Calculated properties

crystal  symmetry  system  functional  remark  result
BaCuSb  P6_3/mmc  p-type carriers  r2SCAN with spin–orbit coupling  The undoped crystal's own electrons and holes change the coefficient by 10 μV/K or more up to 10²⁰ per cm³ at 300 K, up to 10²⁰ at 600 K and up to 10²⁰ at 900 K, and the second set's often at heavier doping and lower temperature too. Those values, of which some even have their sign reversed, hang on the overlap, and on giving electrons and holes the same relaxation time. r2SCAN can close a real gap. HSE06 gives these bands no gap  maximum power factor per unit relaxation time (PF/τ) at 300 K 2.8 ×10¹⁰ W/(m K² s); maximum power factor per unit relaxation time (PF/τ) at 600 K 8.8 ×10¹⁰ W/(m K² s); maximum power factor per unit relaxation time (PF/τ) at 900 K 18 ×10¹⁰ W/(m K² s)
LiSi  I4_1/a  electrons in the conduction band  HSE06 with spin–orbit coupling  -  thermopower at 600 K for a doping level of 1e+18 cm⁻³ -103 μV/K; thermopower at 600 K for a doping level of 1e+19 cm⁻³ -299 μV/K; thermopower at 600 K for a doping level of 1e+20 cm⁻³ -210 μV/K; thermopower at 600 K for a doping level of 1e+21 cm⁻³ -82 μV/K